## AlBP2 (space group Pmn21), neutral P vacancy (4-fold site), 32-atom cell, from the pure elements
r²SCAN results
ΔEf: 2.29 eV

## hexagonal CdO (space group #186), V_{O}× center (site 1 of 2), in the oxygen-rich limit, using a cell of 32 atoms
GGA-PBEsol results
ΔEf: 2.43 eV

## monoclinic Ge7SSe2Te4 (space group #8), Se_{Te}× center (site 3 of 4), 42-site supercell, all Δμ = 0 relative to the elemental phases
r²SCAN results
ΔEf: -0.26 eV

## monoclinic La4Sb3O4 (space group #5), V_{La}× center (site 3 of 3), 33-site supercell, all Δμ = 0 relative to the elemental phases
GGA-PBEsol results
ΔEf: 6.35 eV

## InGa6P3Sb4 (space group Cm), neutral In-on-P antisite (site 2 of 3), 42-atom cell, from the pure elements
optPBE-vdW results
remark: doubtful: it includes the strain energy of another functional's geometry
ΔEf: 1.84 eV

## triclinic Ag4Au7Pd (space group #2), Pd_{Ag}× center (next to 3 Ag, 8 Au and 1 Pd), 24-site supercell, all Δμ = 0 relative to the elemental phases
HSE06 results
remark: doubtful: it includes the strain energy of another functional's geometry
ΔEf: -0.25 eV

## orthorhombic Mo3TiTe8 (space group #25), Ti_{Mo}× center (site 2 of 3), 24-site supercell, all Δμ = 0 relative to the elemental phases
SevenNet-l3i5 (machine-learned potential) results
remark: doubtful: it includes the strain energy of another functional's geometry
ΔEf: -0.90 eV

## tetragonal AlTa2 (space group #141), N_{i}× center, in the aluminum-rich limit, using a cell of 24 atoms
GGA-PBEsol results
ΔEf: -1.74 eV

## rhombohedral MoWSe4 (space group #160), Se_{Mo}× center, 24-site supercell, all Δμ = 0 relative to the elemental phases
MACE-MPA-0 (machine-learned potential) results
remark: doubtful: it includes the strain energy of another functional's geometry
ΔEf: 4.42 eV

## tetragonal Ga2Au2Ba (space group #129), V_{Ga}× center (5-fold site), 40-site supercell, all Δμ = 0 relative to the elemental phases
SevenNet-l3i5 (machine-learned potential) results
ΔEf: 0.81 eV

## monoclinic Y6Ge3Se2Te (space group #12), V_{Se}× center, 36-site supercell, all Δμ = 0 relative to the elemental phases
PET-OMAD-S (machine-learned potential) results
ΔEf: 4.49 eV

## monoclinic NiInAg2F8 (space group #10), V_{Ag}× center, 24-site supercell, all Δμ = 0 relative to the elemental phases
rVV10 results
ΔEf: 1.52 eV

## triclinic YNaP2S6 (space group #2), V_{S}× center (site 2 of 6), 40-site supercell, all Δμ = 0 relative to the elemental phases
MACE-MPA-0 (machine-learned potential) results
ΔEf: 1.00 eV

## Y2RhGa6 (space group P-3), neutral Y vacancy, 27-atom cell, from the pure elements
HSE06 results
remark: doubtful: it includes the strain energy of another functional's geometry
ΔEf: 2.93 eV

## WMoRh2 (space group Pmm2), neutral W vacancy, 32-atom cell, from the pure elements
r²SCAN results
ΔEf: 2.77 eV

## orthorhombic AlRu4Ti3 (space group #47), V_{Ti}× center (14-fold site), 32-site supercell, all Δμ = 0 relative to the elemental phases
HSE06 results
remark: doubtful: it includes the strain energy of another functional's geometry
ΔEf: 6.02 eV